When the (110) surface of Sc2CuAu (Fm-3m) (ending in Sc2CuAu over Sc2CuAu) is calculated with r²SCAN, the out-of-plane displacement of outer scandium atoms (positive away from the slab centre) is 0.07 Å, the out-of-plane displacement of outer copper atoms (positive away from the slab centre) is -0.25 Å and the out-of-plane displacement of outer gold atoms (positive away from the slab centre) is -0.22 Å.